Simulation summary

* the aqueous reaction H2O + InCl2(NH2)(H2O) → NH3 + InCl2(OH)(H2O), undissociated molecules at 1 mol/L in pure water, no explicit solvent: ωB97M-V/SMD//B3LYP-D4 (remark: checked against only a few measurements) ΔG at 25 °C 43.0 kJ/mol, electronic reaction energy ΔE 55.4 kJ/mol
* bare α-Al2O3(0001), F atom (in C2H6FSi; bonded to Si, and to Al of the surface) of reacted SiMe3F (split into C2H6FSi (on Al and O) and CH3 (on Al)), coverage 0.73 per nm²: r2SCAN ΔSCF on r2SCAN+rVV10 geometries (remark: not checked against measurements; other products may be lower) core-level F 1s binding-energy shift (relative to F bonded to Si in gaseous SiMe3F) 0.92 eV, initial-state part of the F 1s shift (relative to F bonded to Si in gaseous SiMe3F) 2.11 eV, final-state (screening) part of the F 1s shift (relative to F bonded to Si in gaseous SiMe3F) -1.19 eV
* am-InGaZnO₄, O atom (bonded to 2 In and 2 Ga; 2.44 Å from the defect) at an O vacancy (charge 0; the missing O was bonded to 1 In, 1 Ga and 1 Zn; nearest metals In at 1.8 Å, Zn at 1.9 Å, Ga at 2.3 Å, In at 2.9 Å and In at 3.5 Å): HSE06 on r2SCAN geometries (remark: such values missed their lab check; a learned potential made the glass) ¹⁷O NMR quadrupolar coupling parameter C_Q 3.61 MHz
* the gas-phase ligand exchange Co(CH2CHCH2)(CO)3 + SiH2Cl2 → CoCl(CO)3 + SiH2ClCH2CHCH2: ωB97X-D3(BJ) Co-Cl distance (new bond, first product) 2.15 Å, first-product Mayer bond order for the newly created Co–Cl bond 0.94, Hirshfeld stockholder charge on the first product's cobalt atom 0.06 e, distance between the newly bonded Si and C atoms in the second product 1.87 Å, MBO(Si–C) for the new bond in the second product 1.05, partial atomic charge of silicon in the second product (Hirshfeld method) 0.34 e
* wurtzite Al0.75Sc0.25N with Y on 2.08% of the cation sites, stress-free, one quasi-random Al35Sc12YN48 cell, lowest unconstrained path found for polarization reversal in 48 formula units: DFT-LDA (remark: not checked against measurements) polarization reversal barrier 68.9 meV per formula unit
* fully oxygen-covered TiN(111), with the O adatoms extending the N sublattice and a third of them carrying H, surface Ti atom (bonded to 2 O and 3 N, and to O of the adsorbate; 1.1 Å below the adsorbate-free surface's top heavy atom; one of 3 alike) beside reacted OH (split into O (on Ti) and H2O (with OH from the slab, with no bond to the surface)), adsorption density 1.08 nm⁻²: r2SCAN ΔSCF on r2SCAN+rVV10 geometries (remark: its lab check passed, but had no case like this; an idealized termination; other products may be lower) Ti 2p3/2 chemical shift referenced to the substrate's own Ti 2p3/2 line 0.64 eV, Ti 2p3/2 XPS shift due to initial-state effects, measured from the substrate's own peak 0.76 eV, Ti 2p3/2 final-state shift vs. the substrate line -0.12 eV
* La₁₀Si₈O₃ (P6/mmm), DFT-r2SCAN optimised crystal structure: hybrid DFT (HSE06) specific Sharvin conductance, (0001) plane 0.198 ×10¹⁵ S/m², specific Sharvin conductance, (101̄0) plane 0.180 ×10¹⁵ S/m², specific Sharvin conductance, (112̄0) plane 0.180 ×10¹⁵ S/m², specific Sharvin conductance, (101̄1) plane 0.207 ×10¹⁵ S/m²
* nickel monoaluminide (Pm3̄m), (5 1̄ 1) face, unreconstructed, vicinal to Al-ended (100), second lowest-energy edge termination in PBEsol at midway chemical potentials, whose least coordinated atom is Al with 6 neighbours, stoichiometric: LDA on rescaled PBEsol geometries (remark: not checked against measurements) work function φ 4.11 eV